DFT results

Q: What does DFT (PBE) give for an isolated sheet of ordered BiBr1.5I1.5 (uniaxially strained in-plane by +4.8%, normal to a shortest lattice vector)?
A: The lattice constant a is 7.459 Å, the lattice constant b is 13.82 Å, the mean distance to the nearest neighbour is 2.974 Å, the height between the outermost atoms is 3.723 Å, the shortest distance from Br to its first shell of neighbours is 2.893 Å and the longest distance from Br to its first shell of neighbours is 2.952 Å.

Q: What does DFT (PBE) give for MnCoB2 in Pmn21?
A: The lattice constant a is 3.022 Å, the lattice constant b is 5.307 Å, the lattice constant c is 4.012 Å, the density is 6.994 g/cm³, the mean distance to the nearest neighbour is 1.968 Å and the shortest distance from B to its first shell of neighbours is 1.820 Å.

Q: What does r2SCAN+rVV10 give for orthorhombic ordered MoS0.5Te1.5 in Imm2?
A: The lattice constant a is 3.443 Å, the lattice constant b is 28.29 Å, the lattice constant c is 5.937 Å, the density is 6.970 g/cm³, the mean distance to the nearest neighbour is 2.617 Å and the shortest distance from Te to its first shell of neighbours is 2.699 Å.

Task: estimate the DFT (PBEsol) result for orthorhombic ordered Ba0.5Sr0.5Zr0.5Hf0.5O3 in Pmmm (at a pressure of 7.5 GPa).
Answer: lattice constant a 4.086 Å, lattice constant b 5.781 Å, lattice constant c 5.785 Å, density 7.178 g/cm³, mean distance to the nearest neighbour 2.206 Å and shortest distance from Sr to its first shell of neighbours 2.870 Å